Formula, Symmetry, Case, Method, Remark, Result
Hf4GaSe8, F-43m, -, HSE12, -, DOS near EF (about ±0.4 eV) 0.312 states/eV per atom
La4GeAsSe2, Imma, Imma order with 62% unlike pairs, MS-PBEl, -, DOS near EF (about ±0.4 eV) 0.310 states/eV per atom
Co2Pt2Ni3Al7, P4/mmm, on the lattice of Ir2Pt2Ni3Al7, DFT (LDA), -, DOS near EF (about ±0.4 eV) 0.480 states/eV per atom
Y7Ir2Te2, Imm2, +1.5% biaxial strain in the (010) plane, DFT-PBEsol, -, DOS near EF (about ±0.4 eV) 0.821 states/eV per atom; E_strained − E_unstrained 3.847 meV atom⁻¹; average of the two in-plane principal stresses (tension taken as positive) 1.641 GPa
MgCdRh8Zn4Sn2, I4/mmm, on the lattice of MgCdRh8Zn4Ge2, optPBE-vdW, -, DOS near EF (about ±0.4 eV) 0.358 states/eV per atom
FeNi7B4, Cmm2, +3% shear strain between [001] and [010], AM05, -, DOS near EF (about ±0.4 eV) 0.707 states/eV per atom; DOS spin polarization near EF -10.96 %; maximum site-projected spin moment 1.612 μB
TaSn2PtS8, P2/m, -, DFT-HSE06, "doubtful: the average over energy may be far from the value at the Fermi level itself, and can even change the other way", DOS near EF (about ±0.4 eV) 0.171 states/eV per atom
W3ZrS8, P-6m2, on the lattice of W3VS8, r²SCAN+D3(BJ), -, DOS near EF (about ±0.4 eV) 0.125 states/eV per atom
Bi2Sn3Sb6, R3m, at 2 GPa, DFT-HSE06, -, DOS near EF (about ±0.4 eV) 0.316 states/eV per atom
Ni12AlSb3, P4/mmm, on the lattice of Ni12AlAs3, r²SCAN+rVV10, -, DOS near EF (about ±0.4 eV) 0.572 states/eV per atom
CoIrAl, F-43m, spins up-up-down, DFT-PBEsol, -, DOS near EF (about ±0.4 eV) 1.084 states/eV per atom; DOS spin polarization near EF -12.46 %; maximum site-projected spin moment 1.684 μB
TaWMo2S8, Cm, -2.4% biaxial strain in the (100) plane, rev-vdW-DF2, -, DOS near EF (about ±0.4 eV) 0.303 states/eV per atom; E_strained − E_unstrained 18.81 meV atom⁻¹; average of the two in-plane principal stresses (tension taken as positive) -7.027 GPa